Simulation summary

amorphous InZnO_x (In/Zn = 1/1), O atom (bonded to 1 In and 2 Zn; to 2 In and 2 Zn without the defect; 3.12 Å from the defect) at an O vacancy (charge +2; the missing O was bonded to 1 In and 2 Zn; nearest metals Zn at 2.1 Å, Zn at 2.1 Å, In at 2.5 Å, In at 3.4 Å and Zn at 3.5 Å) by HSE06 on r2SCAN geometries (remark: such values missed their lab check; a learned potential made the glass) => C_Q(¹⁷O) 4.83 MHz
H-covered diamond(110), neutral Sn atom on C's site, 1.07 nm² cell by HSE06-D3(BJ)//r2SCAN+rVV10 (remark: r2SCAN+rVV10 missed its lab check; includes a rearrangement of the surface) => segregation energy from the fifth atomic layer to the top atomic layer (negative if favourable) -7.32 eV, E_seg (atomic layer 5 → 2, negative = favorable) -2.86 eV, segregation energy E_seg in the third atomic layer relative to the fifth (negative if favourable) -0.64 eV, E_seg(5→4) (negative = favourable) -0.14 eV
P6₃mc phase of InN with 1.39% of its indium atoms replaced by carbon (4.5×10²⁰ cm⁻³), dopants neutral and periodically arranged, cell fixed at undoped r2SCAN, Wyckoff site symmetry m, no SOC by TASK on r2SCAN geometries (remark: not checked against measurements) => band velocity at EF normalised to the undoped value after correction for band folding by the dopant array 0.97, spectral weight retained by the unfolded band at EF 92 %, C contribution to the band at the Fermi level 0.5 %, projected weight of the undoped band on the atom to be replaced, at the Fermi surface 0.5 %
amorphous HfSiO4, reaction Si-O + CH3OH → Si-OCH3 + H-O of one molecule with one Si-O bond, at one 1.59 Å bond picked for a low product, with the attacked Si bonded to 4 O, and the leaving O to 1 Si and 1 Hf at an angle of 103° to the bond by r2SCAN+rVV10 (remark: a learned potential made the glass; other bonds change too) => zero-point contribution to the precursor-state energy (referenced to the gas-phase molecule and pristine glass) 0.16 eV, ΔZPE of reaction (vs. free molecule + bare glass) 0.09 eV
hydroxylated α-Al2O3(0001), with 15.3 bridging OH per nm², reaction O-H* + SiMe2(OMe)2 → O-SiMe2(OMe)* + MeOH (first ligand exchange), 1.37 nm² cell by rev-vdW-DF2//r2SCAN+rVV10 (remark: not checked against measurements) => adsorption energy E_ads of the reactant (negative = exothermic) -0.76 eV, ΔE_rxn (separated reactants → separated products) -0.08 eV, E_rxn at the preferred site among those considered (non-interacting reactants to non-interacting products) -0.21 eV, E(adsorbed products before desorption) − E(separated reactants) -0.76 eV, energy required to desorb the gaseous product 0.68 eV
the reaction Ti(CH3C(CH3)O)* → Ti* + CH3C(CH3)O* on Si/Ti-terminated Ti5Si3(0001) by harmonic transition-state theory on RPBE//rev-vdW-DF2 => log10(kf/s⁻¹) at 200 °C 5.6, log10(kf/s⁻¹) at 300 °C 6.8, log10(kf/s⁻¹) at 400 °C 7.6
one additional B atom incorporated in an amorphous Ta4N5 matrix, in one cell, at the highest saddle of the easiest endless path, with nearby atoms N 1.44, N 1.46, Ta 2.36, Ta 2.39, Ta 2.41, Ta 2.62, Ta 2.77 Å away, without zero-point energy by RPBE on rescaled r2SCAN geometries (remark: not checked against measurements; the chain of hops may not join up in DFT; for H in metallic glasses such barriers are mostly above the measured ones; a learned potential made the glass) => activation energy of permeation per B atom, w.r.t. α-rhombohedral B 2.58 eV
GeO2 on Ge(001), Ge dangling bond (backed by three O) (charge +1; 4.4 Å into the amorphous GeO2 from the interface; nearest its centre are Ge at 0.0 Å, O at 1.7 Å and O at 1.7 Å) in a stack by PBEsol on HSE06 geometries (remark: atoms' shifts narrowly missed their lab check; one small model of the interface; atoms move off their sites) => initial-state contribution to the defect-induced O 1s binding-energy shift ΔEB, averaged over 2 atoms 3.9 Å from the defect center (algebraically lower of 2 distinct shifts at that distance) 0.42 eV, defect-induced ΔEB(O 1s) (initial state, one atom 3.9 Å from the defect center, higher of 2 distinct values there) 0.52 eV, change in initial-state O 1s binding energy caused by the defect at one atom 4.0 Å from its centre 0.42 eV
initially bare Nb(110), after adsorbing 3.3 S per nm², reaction 1/2 S2(g) → S(surface), 0.92 nm² cell by RPBE//r2SCAN+rVV10 (remark: r2SCAN+rVV10 missed its lab check) => average ΔE of reaction over the coverage range from zero to the present coverage -3.70 eV, mean reaction energy between 1.1 nm⁻² and this coverage -3.70 eV
Si3N4(0001) (β phase, NH2: 6.0 nm⁻², NH: 6.0 nm⁻²), N atom (in C12H29N3Ta; bonded to 2 C and Ta; one of 2 alike) of the adsorbed product of the step N-H* + Ta(NtBu)(NEt2)3 → N-Ta(NtBu)(NEt2)2* + HNEt2, surface coverage 0.67 nm⁻² by r2SCAN ΔSCF on r2SCAN+rVV10 geometries (remark: its lab check passed, but had no case like this; the product may have lower forms) => N 1s binding energy (referenced to the vacuum level of the adsorbate-free surface, calibrated to one measured line) 402.02 eV, N 1s chemical shift referenced to the substrate's own N 1s line 1.60 eV, N 1s initial-state shift vs. the substrate line 1.52 eV, core-hole screening contribution to the N 1s BE shift relative to the substrate signal 0.08 eV
α-cristobalite SiO2(101) surface with 4.9 single silanol groups per nm², band of the antisymmetric C-H stretch of CH3 bonded to Al (4 modes per cell) at the reacting site after the step Hf-O-H* + AlMe3 → Hf-O-AlMe2* + CH4 (earlier: HfCl4 binds at O-H and loses Cl as HCl, then H2O replaces the grafted group's Cl with OH, releasing HCl (three times)), 1.6 nm² supercell by DFT-PBEsol (remark: such values missed their lab check in r2SCAN+rVV10; the product may have lower forms) => harmonic vibrational frequency (intensity-weighted average) 3021 cm^-1
bare (0001)-oriented ruthenium surface, C atom (bonded to N and 3 C; C-N 1.50 Å, C-C 1.52 to 1.53 Å) of intact adsorbed Mo(NtBu)2(NMe2)2, surface coverage 0.63 nm⁻² by r2SCAN ΔSCF on r2SCAN+rVV10 geometries (remark: not checked against measurements; partly dissociated, with a bond stretched by over 18%) => core-level C 1s binding-energy shift (relative to C bonded to N and 3 C in gaseous Mo(NtBu)2(NMe2)2, after adding the adsorbate-free surface's work function) -0.33 eV, initial-state part of the C 1s shift (relative to C bonded to N and 3 C in gaseous Mo(NtBu)2(NMe2)2, after adding the adsorbate-free surface's work function) 1.54 eV, final-state (screening) part of the C 1s shift (relative to C bonded to N and 3 C in gaseous Mo(NtBu)2(NMe2)2, after adding the adsorbate-free surface's work function) -1.87 eV
HfO2 in Pca21, Sr on Hf's site next to Ta on Hf's site, charge 0, spin 1/2, about C1 symmetry, nucleus: Ta with 7 O at 1.85 to 2.27 Å, part of the defect, 3.71 Å from the atom with the most spin by PBEsol on HSE06 geometries (remark: transition-metal guests' couplings missed their lab check; this charge is never the stable one; the PAW potential made test molecules' isotropic parts too large; the electron may be partly the host's own; the isotropic part lacks core polarization) => isotropic hyperfine interaction parameter for tantalum-181 -0.75 MHz
C-type Y2O3, Zn dopant on an Y site, charge +1, spin 1, on the Y site with 6 O at a mean 2.28 Å, about C2 symmetry, nucleus: Y with 6 O at 2.23 to 2.36 Å, 2.36 Å from the atom with the most spin, mean of 2 alike by PBEsol on HSE06 geometries (remark: a lower, rearranged state exists) => spin-up minus spin-down electron count in the atom's Voronoi cell -0.005 electrons
the aqueous cleavage of the Zr-O bond of Zr(OH)3-OZr(OH)3 (a cluster model of ZrO2) by OH⁻, 1 further explicit water, etchant at 1 mol/L, hydrolysis by ωB97M-V/SMD//B3LYP-D4 (remark: this method missed its lab check; the metal has fewer neighbors than in many solids, so may react far more easily than its film; the metal may hold too few waters; with so few waters the barrier may be far off; ωB97M-V's barriers on metals are below measured ones; forms with a further bridge, which can be much lower, were left out) => gas-phase electronic contribution to the activation free energy at 25 °C 35.7 kJ mol⁻¹, continuum solvation component of the Gibbs free energy barrier at 25 °C 11.9 kJ mol⁻¹, ZPE correction to the activation free energy at 25 °C 3.0 kJ mol⁻¹, ΔH‡_thermal (25 °C, excl. ZPE) -5.3 kJ mol⁻¹, entropic barrier −TΔS‡ at 25 °C 11.2 kJ mol⁻¹
MgZnO2:Ge (Pmc2₁, No. 26) with Ge substituting for 3.12% of the Zn (6.6×10²⁰ cm⁻³), ordered alloy, periodic neutral dopants, undoped r2SCAN lattice parameters, site sym. m, w/o SOC by DFT-r2SCAN (remark: not checked against measurements; another form is close in energy, and other methods may prefer it) => computed band center of the second-lowest in-gap dopant band relative to E_VBM 1.58 eV, computed bottom of the second-lowest impurity band in the gap above the valence band edge 1.49 eV, computed highest energy of the second in-gap impurity band from the bottom above the top of the valence band 1.60 eV, filling of the second-lowest impurity band in the gap 100 %, fraction of the second-lowest impurity band in the gap localized on Ge 24 %, share on Ge's neighbours of the second-lowest impurity band in the gap 52 %